Computed values

1. Ti at the (20-21)[1-210] symmetric tilt grain boundary in hcp Ru, Ru-site substitution, solute areal density 4.18 nm⁻²: r2SCAN + Landauer transport (remark: this method missed its lab check on pure metals' clean boundaries; may not be converged) additional specific resistance due to the solute 0.173 fΩ m², RA product 0.639 fΩ m², R̄ 49.0 %, area-normalized Landauer conductance 0.7668 ×10¹⁵ S/m²
2. amorphous oxide with a metal composition of In:Ga:Zn = 1:2:1, 12 O atoms (those within 4 Å of the defect) at interstitial H (charge -1; as H on metal; nearest metals Zn at 1.6 Å, In at 1.9 Å, Ga at 2.8 Å, In at 2.9 Å and In at 2.9 Å): r2SCAN (remark: not checked against measurements; a learned potential made the glass; usually not the lowest form at this charge; without the cell's charged background, about 0.2 eV higher per unit of positive charge) average initial-state O 1s core-level binding energy shift relative to the same atoms in the defect-free structure -0.17 eV
3. ReHfSi [P-62m], at the r2SCAN equilibrium geometry: HSE06 mean Fermi velocity vF 4.76 ×10⁵ m/s
4. gas-phase reaction SiHMe3 → SiHMe2 + Me: ωB97M-V//PBE0-D3(BJ) BDE_298 390.3 kJ/mol, reaction free energy at 298 K and 1 bar 339 kJ/mol, reaction free energy at 500 K and 1 bar 304 kJ/mol, reaction free energy at 700 K and 1 bar 270 kJ/mol
5. a-Ta2O5 with a surface OH coverage of 4.7 per nm², reaction [C2H3O2]* + Ru(tmm)(CO)3 → [C2H3O2]Ru(tmm)(CO)2* + CO (Ru(tmm)(CO)3 = tricarbonyl(trimethylenemethane)ruthenium) at a full inhibitor layer of acetic acid (bound by AcOH + OH* → C2H3O2* + H2O; 3.9 per nm²), less one molecule per cell,, in-plane cell area 1.27 nm²: HSE06-D3(BJ)//r2SCAN+rVV10 (remark: not checked against measurements; from a constrained structure, not a true saddle; one patch of a glass that a learned potential made; the slab has a lower form) transition-state level, with the zero of energy at the separated reactants 0.62 eV, ΔE‡ (from the adsorbed state) 1.87 eV
6. vacuum-separated ZrO2 (111) slab containing 8 cation layers and constructed from the monoclinic structure (space group P21/c), uncovered surfaces: r2SCAN+rVV10 (remark: not checked against measurements) separation of cation layers 1 and 2 (layer 1 outermost, mean of the two faces) 2.833 Å, separation of cation layers 2 and 3 (layer 1 outermost, mean of the two faces) 2.844 Å, separation of cation layers 3 and 4 (layer 1 outermost, mean of the two faces) 2.842 Å, separation of cation layers 4 and 5 (layer 1 outermost, mean of the two faces) 2.841 Å
7. gas-phase dissociative ionization e⁻ + Al(iBu)3 → Al(iBu)2⁺ + iBu + 2 e⁻: PBE0-D3(BJ)//ωB97X-D3(BJ) (remark: not checked against measurements) thermodynamic threshold (T = 0 K) 8.79 eV
8. Si dangling bond (backed by two Si and one O) with added F near the interface of HfO2/SiO2 on Si(001), 0.5 Å above the lower Si(001)/SiO2 interface, in the Si, interface 4: HSE06 (remark: one site in one model; the site was built around H, so may be tight; a lower structure may be missing; not checked against measurements) E_bind (EF at Si VBM, relative to interstitial F at 6.5 Å depth in Si, positive = bound) 2.73 eV, energy gained on trapping F from an interstitial site 6.5 Å deep in the Si with EF at Si midgap 3.54 eV, energy gained on trapping F from an interstitial site 6.5 Å deep in the Si with EF at the bottom of the Si conduction band 3.54 eV
9. the gas-phase insertion AlF3 + SiCl2 → Al(SiCl2F)F2: PBE0-D3(BJ) on a saddle from the learned potential OrbMol-v2 (remark: not checked against measurements; DFT didn't confirm this saddle) relative electronic energy of the singlet TS for step 2 of 2 (separated reactants taken as zero) -77.3 kJ/mol
10. InGaZnO4 (R3m) with Al on 11.1% of the Ga sites (1.4×10²¹ cm⁻³), crystal with Ga and Zn in separate layers, periodic array of neutral dopants, at the undoped r2SCAN lattice, no spin-orbit coupling: HSE06 on r2SCAN geometries (remark: not checked against measurements) host-band free-carrier count per dopant 0.00, calculated host Eg without dopants 2.995 eV, energy separation of filled and empty bands in the doped crystal at the calculated k-points 3.041 eV
11. gas-phase dissociation ZrCl(OEt)⁻ → ZrCl + OEt⁻: ωB97M-V//ωB97X-D3(BJ) (remark: not checked against measurements; a ground state's spin is unsure) dissociation energy at 0 K 4.74 eV
12. In-Zn-O in the amorphous phase (In:Zn at. ratio 5:1), In atom (bonded to 5 O; to 6 O without the defect; 2.45 Å from the defect) at an O vacancy (charge 0; the missing O was bonded to 3 In; nearest metals In at 1.9 Å, In at 2.5 Å, In at 2.5 Å, In at 3.1 Å and In at 3.3 Å): r2SCAN (remark: not checked against measurements; a learned potential made the glass; it may ionize in a larger cell; with the core hole its sign may differ) initial-state In 1s core-level shift (CLS) from the mean In binding energy in the defect-free film -0.20 eV, initial-state contribution to the In 1s binding energy shift, referenced to the same atom with no defect present 0.26 eV